Calculated properties

a Si dangling bond (backed by three O) with Sb in place of the Si near the interface of SiO2 on Si(110), 4.3 Å into the amorphous SiO2 from interface 2 | r2SCAN (remark: one site in one model; shallow levels aren't counted) | stable charge across the gap of Si 0.00 e
a Si dangling bond (backed by three Si) with added O near the interface of HfSiO4 on Si(001), 0.6 Å into the Si from interface 2, the lower (001) face of Si against HfSiO4 | TASK (remark: one site in one model; shallow levels aren't counted; a lower structure may be missing; the passivant also bonds to other atoms; includes a wider rearrangement of the stack) | stable charge across the gap of Si -1 e